DFT results

trigonal W2TiMoTe8 (tungsten titanium molybdenum telluride) (space group P3m1), under uniaxial strain of -0.8% in the [1-100] direction by LDA -> mean density of states in a window of roughly ±0.4 eV centred on E_F 0.303 states/eV per atom
triclinic SrMoW5S8 (strontium molybdenum tungsten sulfide) (space group P1) by SCAN+rVV10 -> mean density of states in a window of roughly ±0.4 eV centred on E_F 0.392 states/eV per atom